Simulation summary

Compound	Space group	System	Functional	Remark	Result
LiSrCuF6	P312	-	r2SCAN+D4	-	enthalpy of formation -2.9 eV per atom
CuAuC8N6	Cm, #8	-	r2SCAN+D3(BJ)	doubtful: it relaxed to a cell whose proportions differ from the given one's by over 8%	orientationally averaged effective hole mass (harmonic average) 2.139 m₀; maximum zone-centre vibrational frequency of the computational cell 2304 cm⁻¹; energy of mixing ΔE_mix (reference states: CuC4N3 and AuC4N3, both in space group Ima2) 28.42 meV/atom
Ga3AlNAs3	Pmm2	-	PET-OMat-S (machine-learned potential)	-	lowest zone-centre optic mode frequency (negative when imaginary) 63.27 cm⁻¹
Mo5W3	Cmmm, #65	-	DFT (r2SCAN)	-	λ 0.360; average distance an electron travels between collisions at 300 K 13.63 nm
Na2CdZnF6	Fm-3m, #225	-	hybrid DFT (HSE06)	-	calculated E_g^dir 4.945 eV
Cs3K2AgSb2	R-3m	-1.5% biaxial strain in the (0001) plane	PET-OMAD-S (machine-learned potential)	-	volume 39 Å3/atom
B2 PdIn	-	-	DFT (r2SCAN)	-	volume 17 Å3/atom
WCrB2	Amm2	-	TPSS	doubtful: it includes the strain energy of another functional's geometry	enthalpy of formation -0.5 eV per atom